DFT results

| Compound | Case | Functional | Remark | Reaction energy of ligand uptake [eV] |
|---|---|---|---|---|
| HfF4(100) | reaction Hf(OH)2* + F* + H2O(g) → Hf(OH)3* + HF(g) at a top Hf atom (originally bonded to 6 F), 1.52 nm² cell | r²SCAN+rVV10 | not checked against measurements | 0.34 |
| amorphous ZrF4 | reaction Zr(OCH3)3* + F* + CH3OH(g) → Zr(OCH3)4* + HF(g) at a top Zr atom (originally bonded to 6 F), 1.39 nm² cell | rev-vdW-DF2//r²SCAN+rVV10 | not checked against measurements; a state may be metastable; one site of one small amorphous model | 0.70 |
| fluorinated (1̄11) surface of monoclinic ZrO₂ with 18.0 F atoms per nm² | reaction ZrI* + F* + HI(g) → ZrI2* + HF(g) at a top Zr atom (originally bonded to 6 F; already out on the surface, 6.4 Å from its lattice site), in a rebuilt form of the surface, 1.33 nm² cell | RPBE//r²SCAN+rVV10 | not checked against measurements; a state may be metastable; the surface has many rebuilt forms, and lower ones may exist; the surface is metastable, as it has a lower form | 0.48 |
| α-AlF₃(011̄2) with a single AlF₃ ad-unit | reaction Al* + F* + iPrOH(g) → Al(OiPr)* + HF(g) at the added Al atom (originally bonded to 5 F), 1.92 nm² cell | HSE06-D3(BJ)//r²SCAN+rVV10 | not checked against measurements | -0.17 |